Simulation summary

Formula & Space group & Case & Theory & Remark & Result \\
\hline
interstitial H near the interfaces of ZrO$_{2}$ on an interfacial SiO$_{2}$ layer on Si(001) & - & 2.4 Å into amorphous ZrO$_{2}$ from interface 2, the first SiO$_{2}$/ZrO$_{2}$ interface, bonded to 1 O at charge +1 and to 2 Zr at charge -1 & HISS & one site in one model; shallow levels aren't counted & stable charge with the Fermi level at the VBM of Si 1 e; stable charge with the Fermi level at the CBM of Si -1 e \\
interstitial H near the Ge(001)/HfO$_{2}$ interface & - & interface 2, lower Ge (001) face/HfO$_{2}$, 2.3 Å on the Ge side, 2 Ge coordination for charge +1, 1 Ge coordination for charge -1 & HSE & one site in one model; its depth differs with its charge & net spin moment (charge state -1) 0.00 μB; length of the H atom's shortest bond, to Ge (charge state -1) 1.564 Å; intrinsic atomic orbital (IAO) charge of the H atom (charge state -1) -0.13 e \\
chlorotrimethylsilane on the bare NiO(100) surface & - & undissociated, 0.73 molecules/nm² & r2SCAN+rVV10 & no Hubbard U & net Bader charge on the adsorbate 0.03 e; vacuum level shift on adsorption -0.59 eV; magnitude of the adsorbate's Hirshfeld spin moment 0.04 μB \\
gallium(III) phosphide & - & substitutional Si impurity at the Ga site next to a H interstitial, charge 0, atom: P with 1 Si at 2.28 Å and 3 Ga at 2.37 to 2.38 Å, 2.3 Å from the defect & HSE06 ΔSCF on r2SCAN geometries & such values missed their lab check, which had only other elements; one k-point can split like atoms by about 0.3 eV & core-level P 2p binding-energy shift (relative to the perfect crystal) 0.15 eV \\
ZrO$_{2}$:(Sc,W) in the polar Pca2₁ phase, on 12.5% and 6.25% of cation sites respectively & - & σ = 0, Zr$_{26}$Sc$_{4}$W$_{2}$O$_{64}$ SQS (one configuration), homogeneous P reversal through P4_2/nmc & r2SCAN+rVV10 & not checked against measurements & switching barrier 24.6 meV per formula unit; energy of the reversed state relative to the start, with the dopants left in place 0.2 meV per formula unit; spontaneous polarization (half the charge switched along c) 50.5 μC/cm² \\
H diffusion along the Σ19 (116)[1-10] symmetric tilt grain boundary in bcc Mo & - & - & r²SCAN & this method missed its lab check & segregation energy from its most stable site in bulk Mo (negative if bound) -0.97 eV \\
α-cristobalite SiO2(101) with 4.9 single silanols per nm² & - & band of the symmetric Ga-O stretch of OH bonded to Ga (mixed with the Ga-O stretch of O bonded to Ga and Si; one mode per cell) at the reacting site before the step Ga-O-H* + HfCl4 → Ga-O-HfCl3* + HCl (earlier: GaMe3 binds at O-H and loses Me as CH4, then H2O replaces the grafted group's Me with OH, releasing CH4 (twice)), 1.6 nm² cell & rev-vdW-DF2 & such values missed their lab check in r2SCAN+rVV10; less sure, as it couples to atoms that were held & harmonic wavenumber 570 cm-1 \\
surface step NH$_{3}$* + I* → NH$_{2}$* + HI* on the Sc/Si-terminated (010) surface of ScSi, indexed with axes c < a < b & - & - & harmonic transition-state theory on rev-vdW-DF2 & this method missed its lab check on barriers; a lower path, on which other bonds change too, may exist & log10 of the forward rate constant in s⁻¹ (200 °C, per site at unit coverages) -9.2; log10 of the forward rate constant in s⁻¹ (300 °C, per site at unit coverages) -5.3; log10 of the forward rate constant in s⁻¹ (400 °C, per site at unit coverages) -2.6; log10 of the backward rate constant in s⁻¹ (300 °C, per site at unit coverages) 9.0 \\
reaction NH* + O* → OH* + N* on Si/Ti-terminated C54-TiSi2(131) (axes a < b < c) & - & - & harmonic transition-state theory on rev-vdW-DF2 & this method missed its lab check on barriers & log10 of the forward rate constant in s⁻¹ (200 °C, per site at unit coverages) -6.5; log10 of the forward rate constant in s⁻¹ (300 °C, per site at unit coverages) -3.1; log10 of the forward rate constant in s⁻¹ (400 °C, per site at unit coverages) -0.7; log10 of the backward rate constant in s⁻¹ (300 °C, per site at unit coverages) 2.9 \\
the second transition state in the aqueous cleavage of the Si-O bond of Si(OH)2F-OSi(OH)3 (a cluster model of SiO2) by water & - & no further explicit waters, etchant at 1 mol/L, associative path; at this point: Si-O breaks and H transfer & B3LYP-D4/C-PCM & - & Si-O distance (bond to the leaving group) 2.546 Å; magnitude of the imaginary frequency 103 cm-1 \\
perovskite BaTiO3 with 2 K for Ba and 2 Nb for Ti in 8 formula units & - & one quasi-random cell, stress-free, space group Cm, pseudocubic axes a ≤ b ≤ c & GGA-PBEsol & the same calculation in r2SCAN+rVV10 missed its lab check; the cell is polar, so this may be a frozen ferroelectric's response & soft-mode frequency along a 96 cm-1; soft-mode frequency along b 96 cm-1; soft-mode frequency along c 121 cm-1; soft-mode share of the ionic permittivity along a 0.19; soft-mode share of the ionic permittivity along b 0.19; soft-mode share of the ionic permittivity along c 0.11 \\
cubic SrTiO3 & Pm-3m & Gd on Ti's site & DD-RSH-CAM & - & distance from the Gd atom to its nearest neighbour, O (charge +1) 2.16 Å; displacement of the Gd atom from the lattice site (charge +1) 0.16 Å; distance from the Gd atom to its nearest neighbour, O (charge -1) 2.18 Å; displacement of the Gd atom from the lattice site (charge -1) 0.00 Å \\
the reaction HCOOH* → HCO* + OH* on Ru(0001) precovered with 5.9 CH3 per nm² & - & 1.02 nm² cell & optB88-vdW//rev-vdW-DF2 & the same calculation in rev-vdW-DF2 missed its lab check on clean surfaces' barriers; an adsorbed state may be short-lived & reverse activation barrier from the separately adsorbed products 0.75 eV \\
bare NiAl(110) & - & ordered monolayer of the carboxylic acid C7H6O2 (R-COOH → RCOO* + ½ H2, R = phenyl), 4.33 molecules per nm², 2 per cell & r2SCAN+rVV10 on rev-vdW-DF2 geometries & not checked against measurements & reaction energy per molecule (from the uncoated surface and the gas, negative if favourable) -1.92 eV; work function of the uncoated surface 4.86 eV \\
dissociation of adsorbed I2 into 2 adsorbed I atoms on Co/Si-terminated CoSi$_{2}$(110) & - & - & RPBE//rev-vdW-DF2 & no saddle, as the path falls straight to the products; a reactant or product has no intact minimum & energy of the proposed path's top relative to the gas-phase reactant -0.65 eV \\
oxygen solute at the Σ3[1$\bar{1}$0](112) symmetrical tilt grain boundary in body-centered cubic tantalum & - & 1 solute atom per 0.80 nm² & GGA-PBEsol & only its sign in r2SCAN was checked against measurements & Rice-Wang change in the work of separation per solute atom (negative if embrittling) (solute at its most stable site on either fracture surface) -0.95 eV \\
4H-silicon carbide & - & substitutional Mg impurity at the Si site next to a substitutional N impurity at the C site, 4H polytype, charge 0, spin 1/2, on the hexagonal site of C and the quasi-cubic site of Si, about C1 symmetry, nucleus: Si with 4 C at 1.85 to 1.89 Å, 1.85 Å from the atom with the most spin & PBEsol on HSE06 geometries & the isotropic part lacks core polarization & isotropic ²⁹Si hyperfine coupling a 17.0 MHz; axial ²⁹Si hyperfine coupling b (A∥ = a + 2b) 0.36 MHz \\
zinc-blende InP & F-43m & In on P's site, charge -1, spin 1/2, about Cs symmetry, nucleus: P with 4 In at 2.54 to 2.61 Å, 4.14 Å from the atom with the most spin, mean of 2 alike & PBEsol on HSE06 geometries & the isotropic part lacks core polarization; in a test radical the isotropic part was over 25% off the all-electron value & isotropic ³¹P hyperfine coupling a 65.9 MHz; axial ³¹P hyperfine coupling b (A∥ = a + 2b) 15.4 MHz \\
amorphous indium zinc oxide with an atomic In:Zn ratio of 5:1 & - & Zn atom (bonded to 4 O; 2.36 Å from the defect) (the higher in coupling of 2 such) at an O vacancy holding two H (charge +2; as one H on metal and a hydroxyl; the missing O was bonded to 3 In; nearest metals In at 2.0 Å, In at 2.1 Å, In at 2.3 Å, Zn at 3.4 Å and In at 3.6 Å) & LAK on r2SCAN geometries & such values missed their lab check; a learned potential made the glass & quadrupole coupling C_Q of ⁶⁷Zn 17.5 MHz \\
Pt & Fm-3m & free-standing 1.13 nm thick (111) film, 5 atomic layers, with 7.5 Cl atoms/nm² adsorbed in an ordered layer on the top face, 300 K, current along [10-1] & GGA-PBEsol & not checked against measurements; the adsorbed atoms are so close that they probably repel and overlap & ballistic conductance per width 21.3 G₀/nm; ballistic conductance per cross-sectional area 1.46 ×10¹⁵ S/m²; ratio to the bulk's ballistic conductance per area 0.682; ratio to the bulk's conductivity (at the same constant relaxation time) 0.404; ratio to the clean film's ballistic conductance (along the same crystal direction) 0.749 \\
C on Si's site with added H near the interface of nitrided SiO2 on 4H-SiC(11-20) & - & 2.3 Å into the 4H-SiC from interface 1 & r²SCAN & one site in one model; the passivant doesn't stay bonded at the defect; the same calculation in HSE06 missed its lab check & transition level above valence band of 4H-SiC (+1/0) 1.32 eV; transition level above valence band of 4H-SiC (0/-1) 2.11 eV \\
β-silicon nitride & P6$_{3}$/m, No. 176 & substitutional C impurity at the Si site next to a substitutional Hf impurity at the Si site, charge -1, spin 1/2, about Cs symmetry, nucleus: Si with 4 N at 1.69 to 1.73 Å, 2.68 Å from the atom with the most spin & HSE & the isotropic part lacks core polarization & isotropic ²⁹Si hyperfine coupling a -94.8 MHz; axial ²⁹Si hyperfine coupling b (A∥ = a + 2b) -5.74 MHz \\
amorphous Ta72Si18C10 & - & melt-quenched & GGA-PBEsol & a learned potential made the glass & density 14.2 g/cm³ \\
bismuth-doped 4H-SiC (P6_3mc) with [Bi_Si] = 3.8×10²⁰ cm⁻³ (0.781% of that sublattice) & - & periodically repeated neutral dopants, k site coordinated by 4 C, r2SCAN lattice constants of the pristine host, site symmetry 3m, no SOC & TASK on r2SCAN geometries & not checked against measurements; another form is close in energy, and other methods may prefer it & shift on doping of the lowest level into which the conduction band edge splits (minority spin) -0.292 eV; spectral weight of the lowest level into which the conduction band edge splits (minority spin) 13 %; shift on doping of the second-lowest level into which the conduction band edge splits (minority spin) -0.022 eV; spectral weight of the second-lowest level into which the conduction band edge splits (minority spin) 66 %; shift on doping of the third-lowest level into which the conduction band edge splits (minority spin) 0.093 eV; spectral weight of the third-lowest level into which the conduction band edge splits (minority spin) 18 % \\